r2SCAN+U gives IrNiF₆ [R3̄] an incompressibility of 44 GPa.

r2SCAN gives Pd8Cu2Te [C2/m] a 400–700 nm absorption cross section per volume of a sphere in water in the small-particle limit of 18 μm²/μm³ and a 700–1350 nm absorption cross section per volume of a sphere in water in the small-particle limit of 4.1 μm²/μm³.

r2SCAN+rVV10 gives MgSe [R3m] an elastic stiffness constant C11 of 75.9 GPa, an elastic stiffness constant C12 of 42.3 GPa, an elastic stiffness constant C13 of 35.3 GPa, an elastic stiffness constant C33 of 80.0 GPa, an elastic stiffness constant C44 of 15.2 GPa and an elastic stiffness constant C14 of 2.6 GPa.

r2SCAN+rVV10 predicts that In₂CuCsBr₈ [R3̄] has a magnitude of the Cu quadrupole coupling constant of 4.05 MHz, a highest zero-field quadrupole resonance frequency of the Cu nuclei of 2.02 MHz, a zz component of the In electric-field-gradient tensor in its principal axis system of 0.55 ×10²¹ V/m², an EFG asymmetry parameter η at the In site of 0.00, a magnitude of the In quadrupole coupling constant of 10.2 MHz and a highest zero-field quadrupole resonance frequency of the In nuclei of 1.70 MHz.

r2SCAN predicts that VBaN₃ [P2₁/m] has an average Bader charge of Ba of 1.49 e, an average Bader charge of V of 1.84 e and an average Bader charge of N of -1.11 e.

r2SCAN gives Al₃PtHf₃Si₂ [P6̄2m] (remark: metallic, and in good metals electrons carry most of the heat) a κ_e at 300 K (Wiedemann–Franz, PBEsol) of 5.4 W m-1 K-1, a ratio of bulk modulus to shear modulus of 2.59, a v_l of 4.83 km s⁻¹, a v_t of 2.44 km s⁻¹, an average elastic wave velocity v_m of 2.73 km s⁻¹, a Debye temperature θ_D of 319 K and a minimum lattice thermal conductivity κ_min of 0.83 W m-1 K-1.

r2SCAN predicts that CuPdMg₂ [P4/mmm] has a Fermi-level density of states of 0.33 per eV per atom.

HSE06 gives C8H10N8O2 [P21/c] a calculated smallest direct gap of 3.87 eV and a calculated band-gap energy (incl. SOC) of 3.87 eV.

r2SCAN predicts that In₅PdSc [P4/mmm] has a ρλ along the worst axis of 27.2 ×10⁻¹⁶ Ω m².

r2SCAN+rVV10 gives K3TlIn2Br6 [C2/m] a VBM-referenced center of mass of the occupied In 5s partial DOS of -2.15 eV, a number of electrons in occupied 5p states per In atom of 0.8, a number of electrons in occupied 4p states per Br atom of 5.6 and a VBM-referenced center of mass of the occupied Br 4p partial DOS of -1.99 eV.

r2SCAN predicts that AgMnLaSi₂ [I4̄m2] has a 400–700 nm absorption cross section per volume of a sphere in water in the small-particle limit of 13 μm²/μm³ and a 700–1350 nm absorption cross section per volume of a sphere in water in the small-particle limit of 5.7 μm²/μm³.

r2SCAN+rVV10 shifted to the HSE06 gap gives Be₂CsSbBr₈ [R3̄] a direct optical absorption onset E_onset at 1 μm⁻¹ of 3.61 eV, a calculated onset energy in excess of the band gap E_g of 0.10 eV, a direct optical absorption onset E_onset at 10 μm⁻¹ of 3.62 eV, a direct absorption coefficient at 589 nm of 0.00 per μm and a η_max of an ideal 0.5 μm thick solar cell (direct transitions only) of 0.8 %.